With TASK, we obtain for Ba5Sb2OTe [P4/mmm] a hole conductivity effective mass (directional harmonic mean) of 0.369 m₀. Calculations on Al6PAs5 [C222, #21] with PBEsol yield a hole conductivity effective mass (directional harmonic mean) of 0.250 m₀, a VRH shear modulus G of 40.49 GPa, a VRH-averaged elastic modulus E of 102.8 GPa, a ν_VRH of 0.270 and a hardness (Vickers, empirical estimate) of 6.115 GPa. With r²SCAN+D3(BJ), we obtain for Cu2SiCl6 [R3, #146] (remark: doubtful) a hole conductivity effective mass (directional harmonic mean) of 3.301 m₀. With r²SCAN+SOC, we obtain for Na2TlPSe4 [I-42m] a hole conductivity effective mass (directional harmonic mean) of 1.313 m₀. Calculations on ordered CdSnAs0.5P1.5 [C2, #5] with LDA (remark: doubtful: the gap is so narrow that the bands may be inverted) yield a hole conductivity effective mass (directional harmonic mean) of 0.066 m₀. Calculations on NaGaS2 [P-3m1, #164] with WC yield a hole conductivity effective mass (directional harmonic mean) of 0.560 m₀, a VRH shear modulus G of 31.48 GPa, a VRH-averaged elastic modulus E of 79.98 GPa, an elastic stiffness coefficient c11 of 121.0 GPa and an elastic stiffness coefficient c12 of 46.23 GPa. Calculations on LiZrRhSn [F-43m, #216] with MS2 yield a hole conductivity effective mass (directional harmonic mean) of 0.929 m₀. With r2SCAN, we obtain for MgCuN [P42/mmc, #131] (remark: doubtful: the gap is so narrow that the bands may be inverted) a hole conductivity effective mass (directional harmonic mean) of 0.109 m₀. Calculations on ordered Sr0.25Ca0.75Se2 [P2, #3] with OFR2 (remark: doubtful) yield a hole conductivity effective mass (directional harmonic mean) of 0.836 m₀. Calculations on K2VCl3F [Immm] with r²SCAN+D3(BJ)-ATM (remark: not the ground state) yield a hole conductivity effective mass (directional harmonic mean) of 2.311 m₀ and a max. atomic spin moment ms of 2.365 Bohr magnetons. Calculations on Li2YSbTe3Se [Pm, #6] with PBEsol yield a hole conductivity effective mass (directional harmonic mean) of 0.293 m₀, a VRH shear modulus G of 19.67 GPa, a VRH-averaged elastic modulus E of 49.74 GPa, a frequency of the highest optical mode at Γ in the computed cell of 264.6 cm⁻¹, an enthalpy of mixing ΔH_mix from the P2/m end members Li2YSbTe4 and Li2YSbSe4 of -5.688 meV atom⁻¹ and a ν_VRH of 0.264. With AK13, we obtain for Lu2InBiO6 [R3, #146] a hole conductivity effective mass (directional harmonic mean) of 4.707 m₀. Calculations on AuAlS2 [I-42d, #122] with rSCAN yield a hole conductivity effective mass (directional harmonic mean) of 0.774 m₀. Calculations on CdGaPSe [R3m, #160] with WC yield a hole conductivity effective mass (directional harmonic mean) of 0.133 m₀. Calculations on LiIrAs2O6 [R3] with r2SCAN (remark: doubtful: two programs disagree under PBEsol) yield a hole conductivity effective mass (directional harmonic mean) of 2.609 m₀. Calculations on YTeI [Pmmn, #59] with rVV10 (remark: doubtful) yield a hole conductivity effective mass (directional harmonic mean) of 0.429 m₀. Calculations on Cs4AuCuAs2 [C2/m, #12] with EV93 yield a hole conductivity effective mass (directional harmonic mean) of 1.204 m₀. With MS-PBEl, we obtain for GaBNAs [P-6m2, #187] (remark: doubtful: the gap is so narrow that the bands may be inverted) a hole conductivity effective mass (directional harmonic mean) of 0.183 m₀. Calculations on Pb3Sn2Se4Te [R3m, #160] with HSE06 yield a hole conductivity effective mass (directional harmonic mean) of 0.114 m₀. Calculations on CsNaSn2O3 [C2, #5] with TM yield a hole conductivity effective mass (directional harmonic mean) of 0.746 m₀. With r2SCAN, we obtain for KBiIn2I5Cl [P1, #1] a hole conductivity effective mass (directional harmonic mean) of 2.248 m₀. Calculations on Al8PAs6Sb [R3m] with LDA yield a hole conductivity effective mass (directional harmonic mean) of 0.295 m₀. With PBEsol, we obtain for Ba2AuP [R3m, #160] (remark: doubtful) a hole conductivity effective mass (directional harmonic mean) of 1.912 m₀. Calculations on Sr5AsP7 [Cm, #8] with LDA yield a hole conductivity effective mass (directional harmonic mean) of 0.603 m₀.